Simulation summary

TaS2 (space group #166)
functional: r²SCAN+rVV10
density of states within about 0.4 eV of the Fermi level: 0.457 states/eV per atom
highest zone-centre vibration of the computed cell: 381.0 cm⁻¹

MgScHf (space group #107)
functional: r²SCAN
remark: without LO-TO splitting
top optical phonon: 246 cm-1

YNbO4 (space group #13)
functional: HSEsol+SOC
mean electron mass: 1.69 m_e

PtMnTe4 (space group P2/m)
functional: PBEsol+DMFT
remark: not the ground state
largest lasting moment of a d shell in the paramagnet: 3.509 μB
largest instantaneous moment of a d shell: 3.673 μB